According to r2SCAN, a neutral nitrogen monovacancy (V_N) (next to 4 Al) in Al₂Ga₂InN₅ [Cm] (30-atom cell) has an average outward displacement of the defect's nearest neighbors of 0.071 Å and a maximum host-atom displacement Δr_max of 0.108 Å.